compound  case  theory  remark  principal ⁵¹V hyperfine coupling constant of smallest magnitude [MHz]  ⁵¹V principal hyperfine parameter A_ii of intermediate magnitude [MHz]  largest-magnitude principal value of the ⁵¹V hyperfine tensor [MHz]  core-polarization contribution to the isotropic ⁵¹V hyperfine coupling constant [MHz]
4H-SiC  pair made of vanadium replacing Si and an interstitial H atom, 4H polytype, charge +1, spin 1/2, on the quasi-cubic site of Si, about C1 symmetry, nucleus: V with 1 H at 1.85 Å, 4 C at 1.89 to 2.19 Å and 3 Si at 2.55 to 2.62 Å, part of the defect and with the most spin  HSE06  transition-metal guests' couplings missed their lab check; the orbital term is left out, and may be large  8.80  -56.6  -292  -235